Simulation summary

CaRhP in No. 109
functional: r2SCAN meta-GGA
ρλ figure of merit for c-axis transport: 33.37 10⁻¹⁶ Ω m²

ZnAlBO4 in No. 82
functional: PET-OMAD-S (machine-learned potential)
mean atomic volume: 10.1 Å³ per atom

Sr2CdI6 in P-31m, at 4.5 GPa
functional: B1WC
calculated minimum direct energy gap: 2.963 eV

KGaSi in No. 187
functional: DFT-LDA
remark: doubtful: the gap is so narrow that the bands may be crossed or inverted
calculated bandgap: 0.13 eV

Cu2ZnBr4 in No. 121
functional: r2SCAN+D3(BJ)
orientationally averaged effective hole mass (harmonic average): 1.131 m_0

RuCoNiAl3 in No. 99, biaxial ε∥ = +1%, (001) plane
functional: r2SCAN meta-GGA
calculated bandgap: 0.00 eV

RbTcF6 in No. 225, biaxial ε∥ = +3%, (110) plane
functional: DFT (PBEsol)
strain energy per atom: 2.253 meV per atom
mean in-plane stress (negative in compression): 0.421 GPa

TiTaNb2Ge2 in No. 99
functional: r2SCAN+rVV10
mean atomic volume: 16.9 Å³ per atom

Ca2Rh3Sb in R-3m
functional: DFT (PBEsol)
bulk modulus B0: 122 GPa

RuAlCl6 in No. 166, under uniaxial strain of -2% in the [0001] direction
functional: r2SCAN meta-GGA
remark: not the ground state
magnetic moment per atom: 0.00 Bohr magnetons per atom

TiV4W in No. 216
functional: HSE03
mean atomic volume: 14.1 Å³ per atom

Al4NAs2Sb in No. 82
functional: HSEsol+SOC
calculated minimum direct energy gap: 0.646 eV
orientationally averaged effective hole mass (harmonic average): 0.344 m_0